Calculated properties

According to LDA, the (100) ordered NbAs0.5P0.5 surface (space group Imm2, #44) (6.7 Å film) has a surface formation energy of 2.8 J m-2.
At the PBE level, the (10-10) surface of hcp Hf (space group P63/mmc) (13.7 Å film) (remark: doubtful: it includes the strain energy of another functional's geometry) shows a surface formation energy of 1.9 J m-2.
According to rigid-ion Morse (force field), the (001) surface of ZrTiO4 (space group P2/c) (10.2 Å film) has a surface formation energy of 1.4 J m-2.
At the PBE level, the (010) surface of HgZn3S4 (space group Cm) (3.9 Å film) shows a surface formation energy of 0.2 J m-2.
According to PBEsol, the (100) surface of SrCuMnAs2 (space group I-4m2) (8.1 Å film) has a surface formation energy of 1.0 J m-2.
At the RPBE level, the (111) cubic Mg2Si surface (7.3 Å film) (remark: doubtful: it includes the strain energy of another functional's geometry) shows a surface formation energy of 0.5 J m-2.
According to PBE, the (100) SrAgCoAs2 surface (space group P4/nmm, #129) (6.5 Å film) has a surface formation energy of 0.8 J m-2.
According to r2SCAN, the (100) LaPd2As2 surface (space group I4/mmm, #139) (6.5 Å film) (remark: doubtful: it includes the strain energy of another functional's geometry) has a surface formation energy of 1.2 J m-2.
At the PBE level, the (010) TiNiAl4 surface (space group Amm2, #38) (7.8 Å film) (remark: doubtful: it includes the strain energy of another functional's geometry) shows a surface formation energy of 1.5 J m-2.
At the LDA level, the (11-20) ordered Ga0.5Al0.5N surface (space group R-3m, #166) (8.8 Å film) (remark: doubtful: it includes the strain energy of another functional's geometry) shows a surface formation energy of 2.6 J m-2.
At the LDA+U level, the (010) ordered Hf0.75Ti0.25O2 surface (space group Immm, #71) (10.0 Å film) (remark: doubtful: it includes the strain energy of another functional's geometry) shows a surface formation energy of 1.4 J m-2.
At the PBE level, the (100) MgW surface (space group Cmmm, #65) (6.7 Å film) shows a surface formation energy of 1.8 J m-2.